Formula & Symmetry & Theory & Mean distance from Ta to its 9 nearest neighbours [Å] & Mean distance from Nb to its 9 nearest neighbours [Å] \\
\hline
NbTaAs$_2$Se$_2$ & C2/c, #15 & DFT-r2SCAN & 2.745 & 2.753 \\